the reaction Ru(acac)2(CO)2* → Ru(CH3C(O)CHC(CH2)O)(acac)(CO)2* + H* on Ru(10-15) precovered with 5.9 CO per nm², 1.69 nm² cell, acac: acetylacetonate by RPBE//rev-vdW-DF2 (remark: it binds differently on the clean surface) → energy of the transition state less that on the clean surface, both relative to the gas 2.58 eV